Calculated properties

Calculations on Sc<sub>2</sub>TeS [P6<sub>3</sub>/mmc] with DFT-HSE06 yield a formation enthalpy of -1.73 eV atom⁻¹.
With r2SCAN+SOC, we obtain for HfNb<sub>2</sub>TaC<sub>4</sub> [P2/m] a volume per atom of 11.5 Å³ per atom.